Computed values

formula, space group, case, theory, remark, calculated band gap [eV]
TiPd, -, "thin (010)-oriented layer, thickness: approx. 11 Å, indexing: ordered cell, substitution: Ni for outermost Pd", HISS, -, 0.0
orthorhombic ThCrS3, Pnma, "(001)-oriented surface, slab thickness = 5.8 Å", HISS, not the ground state; doubtful, 2.0